DFT results

DFT (r2SCAN) run on BaPt2Zn (R-3m) finished: mean atoms-in-molecules (AIM) charge on Ba = 1.32 e, mean atoms-in-molecules (AIM) charge on Pt = -0.86 e, mean atoms-in-molecules (AIM) charge on Zn = 0.40 e
DFT (r2SCAN) run on B15 K7 O30 Sr1 Y2 (R32) finished: mean atoms-in-molecules (AIM) charge on K = 0.89 e, mean atoms-in-molecules (AIM) charge on Sr = 1.68 e, mean atoms-in-molecules (AIM) charge on Y = 2.33 e, mean atoms-in-molecules (AIM) charge on B = 2.41 e, mean atoms-in-molecules (AIM) charge on O = -1.63 e
DFT (r2SCAN) run on Au3 Bi4 O12 (Im-3) finished: mean atoms-in-molecules (AIM) charge on Bi = 2.19 e, mean atoms-in-molecules (AIM) charge on Au = 1.21 e, mean atoms-in-molecules (AIM) charge on O = -1.03 e
r2SCAN+rVV10 run on Ca2 Ce1 N2 (R-3m) finished: mean atoms-in-molecules (AIM) charge on Ce = 1.86 e, mean atoms-in-molecules (AIM) charge on N = -1.87 e